DFT results

Within r2SCAN+rVV10, Rb₂PrCl₅ [Pnma] (for T = 300 K) is found to have an ω at 50% κph accumulation of 29 1/cm and an ω at 90% κph accumulation of 80 1/cm. Y₂PtN₂ [I4/mmm] was studied in r2SCAN meta-GGA, where its relative change in cell parameter a (%) for a relative volume change of 1% equals 0.37 and its Δc/c (%) per 1% ΔV/V equals 0.25. Within r2SCAN meta-GGA, CePt₂ [Fd3̄m] is found to have a cell volume per atom of 19 Å³/atom. ZnMnGeO₄ [Pnma] was studied in r2SCAN+U, where its average linear coefficient of thermal expansion (CTE) at 1000 K equals 12.0 ×10⁻⁶ K⁻¹. Holes in Rb₂NaRhF₆ [Fm3̄m] was studied in r2SCAN with spin–orbit coupling (remark: The holes are so heavy that they may hop rather than move in bands, which the calculation assumes), where its Seebeck coefficient S at T = 600 K and doping concentration 1e+18 cm⁻³ equals 835 μV/K, its Seebeck coefficient S at T = 600 K and doping concentration 1e+19 cm⁻³ equals 636 μV/K, its Seebeck coefficient S at T = 600 K and doping concentration 1e+20 cm⁻³ equals 438 μV/K and its Seebeck coefficient S at T = 600 K and doping concentration 1e+21 cm⁻³ equals 236 μV/K. YBi₂InO₆ [P2₁/c] was studied in r2SCAN meta-GGA, where its In rms displacement from equilibrium along a, ⟨u_a²⟩^(1/2), at 298 K equals 0.067 Å, its square root of the b-axis mean-square displacement of In at 298 K equals 0.067 Å, its root mean square atomic displacement (In, ∥ c, 298 K) equals 0.066 Å, its O rms displacement from equilibrium along a, ⟨u_a²⟩^(1/2), at 298 K equals 0.090 Å, its square root of the b-axis mean-square displacement of O at 298 K equals 0.094 Å and its root mean square atomic displacement (O, ∥ c, 298 K) equals 0.098 Å. MnCr2TeO8 [Cmmm] (at 600 K) was studied in r2SCAN+U, where its κL along a in a single 100 nm grain equals 9.8 W/m-K, its lattice contribution to the thermal conductivity along b within one grain of size 100 nm equals 8.0 W/m-K and its grain-interior phonon thermal conductivity parallel to c at 100 nm grain size equals 14 W/m-K. Within HSE06 with spin–orbit coupling, conduction electrons in Ga₄AlSb₅ [R3m] is found to have a highest power factor normalised by the relaxation time at 300 K of 12 ×10¹⁰ W/(m K² s), a highest power factor normalised by the relaxation time at 600 K of 34 ×10¹⁰ W/(m K² s) and a highest power factor normalised by the relaxation time at 900 K of 71 ×10¹⁰ W/(m K² s). Within r2SCAN meta-GGA, Ba₃GeO₅ [R3m] is found to have a cell volume per atom of 19 Å³/atom. Conduction electrons in Hg₄TeSe₂S [I4̄2m] was studied in r2SCAN with spin–orbit coupling (remark: The undoped crystal's own electrons and holes change the coefficient by 10 μV/K or more up to 10¹⁸ per cm³ at 300 K, up to 10¹⁹ at 600 K and up to 10¹⁹ at 900 K, and the second set's often at heavier doping and lower temperature too. Those values hang on the gap, and on giving electrons and holes the same relaxation time. r2SCAN usually makes a gap too narrow. HSE06 gives these bands a gap of 0.03 eV), where its Seebeck coefficient S at T = 300 K and doping concentration 1e+18 cm⁻³ equals -75 μV/K, its Seebeck coefficient S at T = 300 K and doping concentration 1e+19 cm⁻³ equals -71 μV/K and its Seebeck coefficient S at T = 300 K and doping concentration 1e+20 cm⁻³ equals -22 μV/K. Within r2SCAN+rVV10, CsKSiSeS₂ [C2/m] (for T = 300 K) is found to have a κph of 0.72 W/m-K, a κ_lat without phonon-isotope scattering of 0.73 W/m-K, a κL at 100 nm grain size of 0.63 W/m-K, a thermal diffusivity α (lattice only) of 0.59 mm²/s, an isochoric heat capacity per unit volume of 1.23 MJ/(m³ K) and a Cv-weighted anharmonic phonon linewidth as % of frequency of 5.3. Within r2SCAN meta-GGA, Pd₇Se₄ [P2₁2₁2] is found to have an average vibrational frequency of the palladium atoms of 125 1/cm and an average vibrational frequency of the selenium atoms of 167 1/cm. Within HSE06 hybrid DFT, Ba₂YScO₅ [Cmc2₁] is found to have an electronic dielectric constant of 3.73, an index of refraction of 1.93, a Δn of 0.043, a below-gap reflectance of 0.101 and an electronic polarisability of 17.0 Å³ per formula unit. K₂SrCeSe₄ [P2/m] (for T = 600 K) was studied in r2SCAN+rVV10, where its third-order force as a percentage of the second-order force for classical thermal displacements equals 30, its four-phonon share of heat-carrying phonon scattering in per cent equals 20 and its Wigner coherence term as a percentage of total κL equals 13. The Y 3d core level of Y₇ScO₁₂ [C2/c] (reference: yttrium, in space group 194) was studied in r2SCAN meta-GGA, where its binding energy relative to the valence band maximum equals 154.50 eV, its core-level shift equals -1.30 eV, its initial-state core-level shift equals -3.74 eV and its final-state screening contribution to the chemical shift equals 2.44 eV. Within HSE06 with spin–orbit coupling, conduction electrons in Bi₂MgTe₄ [R3̄m] is found to have a highest power factor normalised by the relaxation time at 300 K of 3.4 ×10¹⁰ W/(m K² s), a highest power factor normalised by the relaxation time at 600 K of 9.8 ×10¹⁰ W/(m K² s) and a highest power factor normalised by the relaxation time at 900 K of 17 ×10¹⁰ W/(m K² s). Within r2SCAN+U, Ni(O₂)F [C222₁] is found to have an average vibrational frequency of the nickel atoms of 213 1/cm, an average vibrational frequency of the oxygen atoms of 464 1/cm and an average vibrational frequency of the fluorine atoms of 339 1/cm. Ba₄PdTaO₈ [Cmmm] was studied in r2SCAN and HSE06, where its electronic dielectric constant equals 4.70, its ionic part of the relative permittivity equals 14.0, its index of refraction equals 2.17, its Δn equals 0.010, its below-gap reflectance equals 0.136 and its electronic polarisability equals 29.7 Å³ per formula unit. Within r2SCAN meta-GGA, Cu2CdO4 [I41/amd] is found to have a highest LO frequency of the IR-active modes of 698 1/cm. Conduction electrons in AlVO₄ [P1̄] was studied in r2SCAN with spin–orbit coupling (remark: The electrons are so heavy that they may hop rather than move in bands, which the calculation assumes), where its Seebeck coefficient S at T = 900 K and doping concentration 1e+18 cm⁻³ equals -885 μV/K, its Seebeck coefficient S at T = 900 K and doping concentration 1e+19 cm⁻³ equals -686 μV/K, its Seebeck coefficient S at T = 900 K and doping concentration 1e+20 cm⁻³ equals -488 μV/K and its Seebeck coefficient S at T = 900 K and doping concentration 1e+21 cm⁻³ equals -289 μV/K. Within r2SCAN+U+rVV10, α-VTeO₄ (remark: without LO-TO splitting) is found to have a highest optical phonon frequency at Γ of 915 1/cm. Within r2SCAN with spin–orbit coupling, conduction electrons in Ag₂Mo₂O₇ [P1̄] is found to have a Seebeck coefficient S at T = 900 K and doping concentration 1e+18 cm⁻³ of -782 μV/K, a Seebeck coefficient S at T = 900 K and doping concentration 1e+19 cm⁻³ of -584 μV/K, a Seebeck coefficient S at T = 900 K and doping concentration 1e+20 cm⁻³ of -386 μV/K and a Seebeck coefficient S at T = 900 K and doping concentration 1e+21 cm⁻³ of -189 μV/K. PtSnS [Pca21] was studied in r2SCAN meta-GGA, where its n (E ∥ a) equals 4.111, its n (E ∥ b) equals 4.073 and its refractive index for light polarized along the c axis equals 4.165. Within r2SCAN+rVV10 and r2SCAN, Ba3Hf2Se7 [I4/mmm] is found to have a Fröhlich α (holes) of 2.43, a binding energy of the hole polaron of 54 meV, a hole-polaron mass m_pol of 1.3 mₑ and a mean polar LO phonon energy of 22 meV.